Computed values

DFT (r2SCAN) gives HfZrO2S2 (P21) a net moment of 0.00 μB/atom.

DFT (r2SCAN) predicts that the (100) surface of cubic V26Sc6C27 (Pm-3m) has a surface energy of 1.27 J/m2.

DFT (r2SCAN) gives monoclinic Al24SnGe4TcO48 (C2/m) (remark: the magnetic order is undecided) a largest atomic moment of 1.68 μB, a magnetisation of 0.04 T and a lead of parallel spins over the best other order of 0.0 meV per magnetic atom.

r²SCAN+rVV10 predicts that EuSc22HfTe12Se24 (Pmm2) has a shear modulus of 31 GPa and a Young's modulus of 76 GPa.

DFT (r2SCAN) gives the (10-11) surface of hexagonal Pt3B (P6322) a surface energy of 1.61 J/m2.

r²SCAN+rVV10 predicts that hexagonal Ga6Te5Se (P-62m) has a net moment of 0.00 μB/atom.

DFT (r2SCAN) gives the (001) surface of WNiPt (C2/c) (no spin) a surface energy of 2.32 J/m2.

DFT (r2SCAN) gives the (21-3) surface of ZnGa5HfN7 (P1) a surface energy of 1.83 J/m2.